monoclinic K1 Rh1 S3 V1 [P2_1/m] by r2SCAN shifted to the HSE06 gap → direct absorption at 589 nm 39 per μm
RbPtO2 [Cmcm] by r2SCAN shifted to the HSE06 gap → direct absorption at 589 nm 35 per μm
Zr2I3Cl3 [Amm2] by r2SCAN+rVV10 shifted to the HSE06 gap → direct absorption at 589 nm 14 per μm
triclinic Au1 Cl2 S2 [P-1] by r2SCAN+rVV10 shifted to the HSE06 gap → direct absorption at 589 nm 33 per μm
triclinic C31H16BF13N2 [P1] by r2SCAN+rVV10 shifted to the HSE06 gap → direct absorption at 589 nm 13 per μm
monoclinic Cu2 Pu1 Rb2 S4 [C2/m] by r2SCAN shifted to the HSE06 gap → direct absorption at 589 nm 16 per μm
Sr2PtSbO6 [C2/m] by r2SCAN shifted to the HSE06 gap → direct absorption at 589 nm 13 per μm
BaRu(BO3)2 [R-3c] by r2SCAN shifted to the HSE06 gap → direct absorption at 589 nm 26 per μm
triclinic Mg1 O10 V5 [P1] by r2SCAN+U shifted to the HSE06 gap → direct absorption at 589 nm 18 per μm
AgVAsO6 [C2/c] by r2SCAN shifted to the HSE06 gap → direct absorption at 589 nm 26 per μm
monoclinic O6 Sc1 Sr2 W1 [P2_1/c] by r2SCAN+U shifted to the HSE06 gap → direct absorption at 589 nm 13 per μm
monoclinic Br6 Fr1 I1 [C2/m] by r2SCAN+rVV10 shifted to the HSE06 gap → direct absorption at 589 nm 27 per μm
monoclinic SrFeO3 (strontium ferrate(IV)) [P2_1/m] by r2SCAN+U shifted to the HSE06 gap → direct absorption at 589 nm 19 per μm
BaHfSe3 [C2/c] by r2SCAN+rVV10 shifted to the HSE06 gap → direct absorption at 589 nm 7.6 per μm, efficiency of an ideal solar cell 0.5 μm thick by direct absorption 16.1 %
monoclinic Mg1 N2 V1 [P2/c] by r2SCAN shifted to the HSE06 gap → direct absorption at 589 nm 30 per μm
Na3Ti2VO6 [P-1] by r2SCAN+U shifted to the HSE06 gap → direct absorption at 589 nm 16 per μm